Within RPBE//r2SCAN+rVV10, the ligand transfer F* + SiH2Cl2 → Cl* + SiH2FCl, which hands Cl to a top Ga atom (originally bonded to 3 F and 2 O) on fluorinated β-Ga₂O₃(010) with 11.6 F/nm² (1.37 nm² cell) (remark: not checked against measurements; the ligand ends on another atom; the surface is metastable, as it has a lower form) is found to have a reaction energy from the most strongly bound state found to the separated products of -0.05 eV.